At the DFT (r2SCAN) level, a (10$\bar{1}$0)-oriented hexagonal YPt$_2$Sn surface in P6$_3$/mmc (11.7 Å thick layer) shows an electron work function of 3.78 eV.
According to SevenNet-l3i5 (machine-learned potential), a substitutional O impurity at the N site (next to 1 Ti and 5 Zr) in triclinic Zr$_3$TiN$_4$ in P$\bar{1}$ (1/16 substitution) has a substitutional energy of -1.48 eV.
At the HISS level, LaGdCd6 in P-6m2 shows a DOS within ~0.4 eV of E$_F$ of 0.462 states/eV per atom, a spin polarization around the Fermi energy of -3.82 % and a highest spin moment of any atom of 7.266 Bohr magnetons.
According to MS-B86bl, VCrFeSi in F-43m has a DOS within ~0.4 eV of E$_F$ of 0.589 states/eV per atom, a spin polarization around the Fermi energy of -83.25 % and a highest spin moment of any atom of 0.975 Bohr magnetons.
At the DFT (r2SCAN) level, cubic AgAu$_3$In$_4$Sn$_4$ in P$\bar{4}$3m shows a computed band gap of 0.00 eV.
At the DFT (r2SCAN) level, tetragonal In$_8$As$_7$Sb in P$\bar{4}$m2 shows a lattice constant a of 8.720 angstrom and a lattice parameter c of 6.168 angstrom.
According to DFT-PBEsol, a neutral vacancy on the Br sublattice (site 4 of 6) in triclinic CsLi$_2$YBr$_6$ in P1 (30-atom supercell) has a computed widest DOS gap near the Fermi level E$_F$ of 3.756 eV and a computed energy separation between the highest filled and lowest empty states of 0.373 eV.
According to DFT (r2SCAN), neutral O at an interstitial site in triclinic In$_4$AlN$_2$As$_3$ in P1 (30-atom supercell) has a DOS within ~0.4 eV of E$_F$ of 0.091 states/eV per atom.
At the PET-OMat-S (machine-learned potential) level, triclinic Cu$_4$In$_2$Al$_2$S$_6$TeSe in P1 shows an enthalpy of formation of -0.57 eV per atom.
At the hybrid DFT (HSE06) level, a neutral N interstitial in IrAlO4 in I41md (48-atom cell, from the pure elements) (remark: doubtful: it includes the strain energy of another functional's geometry) shows an E$_{form}$ of 5.09 eV.
According to SevenNet-l3i5 (machine-learned potential), a (10$\bar{1}$0)-oriented hexagonal WB$_4$ surface in P6$_3$/mmc (5.1 Å thick layer) has a surface energy σ of 2.29 J/m^2.
At the DFT-PBEsol level, In2SbTe in P4/mmm shows an average volume per atom of 28.3 Å3/atom.
According to DFT (r2SCAN), HfRh3 in Pm-3m has a DOS within ~0.4 eV of E$_F$ of 0.849 states/eV per atom.
According to MS-B86bl, rhombohedral Ca$_3$PtZn$_8$ in R$\bar{3}$m has a DOS within ~0.4 eV of E$_F$ of 0.406 states/eV per atom.
According to hybrid DFT (HSE06), orthorhombic Zr$_2$CoNiPd$_2$Ge$_3$ in Amm2 has an enthalpy of formation of -0.59 eV per atom.
According to DFT (r2SCAN), the (11-20) surface of V2GaC in P63/mmc (4.4 Å film) has an electron work function of 4.20 eV.
At the DFT-PBEsol level, rhombohedral Bi$_2$AsSe in R$\bar{3}$m (remark: without LO-TO splitting) shows a maximum zone-center phonon frequency (no LO-TO splitting) of 145 cm-1.
According to r2SCAN+SOC, tetragonal Sr$_2$Pd$_4$P$_3$Sb in P$\bar{4}$m2 has a DOS within ~0.4 eV of E$_F$ of 0.466 states/eV per atom.
At the DFT (r2SCAN) level, a (11$\bar{2}$0)-oriented rhombohedral RhTeS$_2$ surface in R$\bar{3}$m (5.3 Å thick layer) shows a surface energy σ of 0.72 J/m^2.
According to DFT (r2SCAN), a (10$\bar{1}$0)-oriented hexagonal Hf$_2$IrAl$_3$ surface in P6$_3$/mmc (13.5 Å thick layer) has an electron work function of 3.83 eV.
At the DFT (LDA) level, a (010)-oriented orthorhombic RbBa$_2$TaO$_5$ surface in Immm (12.9 Å thick layer) shows a computed band gap of 2.13 eV.
At the DFT (r2SCAN) level, orthorhombic Sc$_3$Mn$_2$IrSn$_3$ in Amm2 shows a density of 7.243 g/cm^3, an average nearest-neighbour interatomic distance of 2.796 angstrom, a lattice constant a of 4.339 angstrom, a b-axis lattice constant of 12.44 angstrom, a lattice parameter c of 6.740 angstrom and an average distance between Sn and its 9 nearest neighbours of 2.882 angstrom.
According to hybrid DFT (HSE06), LaIrO4 in P21/c has a computed band gap of 0.00 eV.
At the HISS level, ScPtZn in Cmcm shows a DOS within ~0.4 eV of E$_F$ of 0.366 states/eV per atom.